First-principles data

reaction Ir(MeCp)(chd)* → Ir(cyclo[CH2CHCHCHCHCH])(MeCp)* + H* on Ir(111) precovered with 5.0 O per nm², 1.61 nm² cell, chd: 1,3-cyclohexadiene
functional: optB88-vdW//rev-vdW-DF2
remark: the same calculation in rev-vdW-DF2 missed its lab check on clean surfaces' barriers; any barrier to entering the layer is left out
transition-state energy relative to the gas-phase reactant: -1.14 eV